DFT results

Formula, Space group, Case, Theory, Remark, Result
Cs2SiH6, Fm-3m, -2% uniaxial strain along [001], HSE06, doubtful, hole mass (harmonic mean over directions) 1.902 m_e
Ba2SrY3Ag3Al3, "Imm2, orthorhombic", -, HSE12, -, density of states within about 0.4 eV of the Fermi level 0.535 states/eV per atom